DFT results

DFT (r2SCAN) run on hexagonal LiSrCd4 (P6/mmm) finished: formation energy from the elements = -0.29 eV atom⁻¹
DFT (r2SCAN) run on orthorhombic AgAl3As2Te2 (Fmm2) finished: formation energy from the elements = -0.44 eV atom⁻¹
DFT (r2SCAN) run on ZrRhCu (P4/nmm), (112) surface finished: E_vac − EF = 3.92 eV
r2SCAN+rVV10 with the gap of HSE06, with independent particles run on rhombohedral Pb4GeTeS4 (R3m) finished: extinction coefficient κ of the film at a wavelength of 193 nm = 1.77, film RI at 193 nm = 0.95
DFT (r2SCAN) run on tetragonal MoRu8 (I4/mmm) finished: shear modulus G = 174 GPa, elastic modulus (E) = 444 GPa
HSEsol run on Zn2GeS4 (I-42m) finished: atomic volume = 20.8 Å^3/atom
DFT (r2SCAN) run on orthorhombic La6CoSn2 (Amm2) finished: formation energy from the elements = -0.49 eV atom⁻¹
DFT (r2SCAN) run on K3Sr3Zn (Imm2) finished: atomic volume = 57.3 Å^3/atom